First-principles data

PBEsol predicts that Pd<sub>2</sub>CoNiSn<sub>8</sub> (I4/mmm) (remark: doubtful) has a formation energy referenced to the P4/mmm phases of PdNiSn<sub>4</sub> and PdCoSn<sub>4</sub> of 2.718 meV atom⁻¹.